First-principles data

hydroxylated m-ZrO2(-111) at a bridging OH coverage of 4.5 nm⁻², Cl atom (in Cl4Ta; bonded to Ta; accepting an H bond from O) of the adsorbed product of the step O-H* + TaCl5 → O-TaCl4* + HCl, adsorption density 0.75 nm⁻² by r2SCAN+rVV10 (remark: the product may have lower forms) -> length of the Cl–Ta bond 2.37 angstrom, length of the hydrogen bond accepted from oxygen, measured between H and the acceptor 2.14 angstrom, vertical position with respect to the top non-H surface atom prior to adsorption 1.5 angstrom